Simulation summary

[r²SCAN] Zr2Pd2LiAg (space group Amm2) (remark: without LO-TO splitting): highest phonon wavenumber at q = 0 (without LO–TO splitting) = 451 cm-1
[PBEsol] TaW3Nb2 (space group Cmm2): density of states within about 0.2 eV of the Fermi energy = 0.692 states/eV per atom, GH = 94.33 GPa, modulus of elasticity (Hill average) = 251.0 GPa, intraband plasma frequency ωp (isotropic average) = 6.751 eV, orientation-averaged ρλ product = 7.784 10⁻¹⁶ Ω m², VRH Poisson's ratio = 0.330
[HSE06] CuCd2As2O8 (space group P-1): V/N = 13.9 Å^3/atom
[EAM (force field)] TaWMo2 (space group Cmmm): GH = 113.3 GPa, modulus of elasticity (Hill average) = 296.7 GPa, VRH Poisson's ratio = 0.310, longitudinal wave speed cL in a polycrystal = 5.373 km/s, speed of sound (shear waves, polycrystal) = 2.820 km/s, elastic-constant Debye temperature TD = 370.9 K